First-principles data

According to HISS, bromine replacing oxygen in baddeleyite-type HfO2 (O site surrounded by 3 Hf atoms averaging 2.08 Å away, m_tot(q = +2) = 1 μB, m_tot(q = +1) = 0 μB) (remark: it has rearranged away from the named sites; one charge is never the lowest (negative U); this method missed its lab check) has a (+/2+) thermodynamic transition level above the valence band edge of 1.09 eV and a (+/2+) thermodynamic transition level below the conduction band edge of 5.49 eV.